Simulation summary

Compound & Space group & Case & Functional & Remark & Surface energy [J/m2] \\
\hline
Ba2SnBi2 (100) & Cmc2_1 & 9.4 Å thick & r2SCAN & - & 0.5 \\
Pd3S & Cmcm & (100) surface, 14.6 Å film & r2SCAN+SOC & doubtful: it includes the strain energy of another functional's geometry & 1.4 \\
Ir4Rh & R-3m & (10-11) surface, 7.0 Å film & mBEEF & doubtful: it includes the strain energy of another functional's geometry & 3.0 \\
Sc6CN2 (100) & C2/m & 20.6 Å thick & PBEsol & - & 1.3 \\
HfZr2C3 & P-3m1 & (10-10) surface, 11.4 Å film & PBEsol & - & 4.0 \\
Cd3Se2Te & Cc & (010) surface, 3.8 Å film & vdW-DF-cx & doubtful: it includes the strain energy of another functional's geometry & 0.3 \\
CoPt2O6 (10-11) & P-31m & 12.0 Å thick & PBEsol & doubtful & 1.0 \\
Cs2AgAuTe2 & P-6m2 & (11-20) surface, 9.5 Å film & r2SCAN & - & 0.2 \\
CrFeSi & F-43m & (110) surface, 13.1 Å film & MS2 & doubtful: it includes the strain energy of another functional's geometry & 3.1 \\
V3Mo (010) & Immm & 12.8 Å thick & r2SCAN & - & 2.8 \\
B8 MgTe (11-20) & - & 10.5 Å thick & PET-MAD-S 1.6 (machine-learned potential) & - & 0.5 \\
Ba2SiO2S2 (010) & P2_1/m & 6.1 Å thick & HSE06 & - & 0.4 \\